- Na2CaCu2Si2Se6 [C2]: the study of doping limits (r2SCAN+rVV10, against HSE06's band edges) p-type doping limit above the valence-band top 0.80 eV, n-type doping limit below the conduction-band bottom 1.57 eV, lower doping limit 0.80 eV
- Bi2Te2S [No. 166]: the study of doping limits (r2SCAN+rVV10, against HSE06's band edges) p-type doping limit above the valence-band top -0.02 eV, n-type doping limit below the conduction-band bottom -0.25 eV
- CdIn2GeN4 [No. 82]: the study of doping limits (r2SCAN+rVV10, against HSE06's band edges) p-type doping limit above the valence-band top 2.22 eV, n-type doping limit below the conduction-band bottom -1.69 eV
- CuBS2 [Pna21]: the study of doping limits (r2SCAN, against HSE06's band edges) p-type doping limit above the valence-band top -0.58 eV, n-type doping limit below the conduction-band bottom 1.95 eV
- Ga2SbS2 [No. 143]: the study of doping limits (r2SCAN+rVV10, against HSE06's band edges) p-type doping limit above the valence-band top -0.79 eV
- Li2TlZn4GaS8 [No. 111]: the study of doping limits (r2SCAN+rVV10, against HSE06's band edges) p-type doping limit above the valence-band top 0.95 eV, n-type doping limit below the conduction-band bottom 1.05 eV, lower doping limit 0.95 eV
- Ag2HgGeTeS3 [No. 8]: the study of doping limits (r2SCAN+rVV10, against HSE06's band edges) p-type doping limit above the valence-band top 0.06 eV
- Al2SiS2 [R-3m]: the study of doping limits (r2SCAN+rVV10, against HSE06's band edges) p-type doping limit above the valence-band top -0.74 eV, n-type doping limit below the conduction-band bottom -0.57 eV